Simulation summary

Within r2SCAN+rVV10, HfCp(NMe2)3 adsorbed on hydroxylated monoclinic HfO2(-111), with 2.3 terminal OH and 2.3 bridging OH per nm² (coverage 0.76 per nm², intact) is found to have a shortest bond from adsorbate N to surface Hf of 2.40 Å, a min. d(H···N), H-bond with surface O-H as the donor of 2.12 Å, a largest Hf-N bond length change upon adsorption of 0.144 Å, a largest C-N bond length change upon adsorption of 0.041 Å and a largest Hf-C bond length change upon adsorption of -0.034 Å.